Calculated properties

| formula | symmetry | method | directional harmonic mean hole mass ⟨1/mh*⟩⁻¹ [m₀] | GH [GPa] | E_Hill [GPa] | C11 [GPa] | C12 [GPa] |
|---|---|---|---|---|---|---|---|
| trigonal Ba3 S1 Se2 | No. 164 | DFT (PBEsol) | 0.495 | 23.74 | 60.01 | 72.09 | 23.38 |